{"formula": "InGa2Al3Te6", "case": "Zn substituting for Ga in a sheet, substituted fraction x = 1/6", "xc": "r²SCAN", "net spin magnetisation per cell [μ_B]": 1, "maximum local spin moment [μ_B]": 0.114}
{"formula": "Ba4Zr2SnPbO12", "sg": "I4/mmm", "xc": "GGA-PBEsol", "E_f [eV atom⁻¹]": -2.75}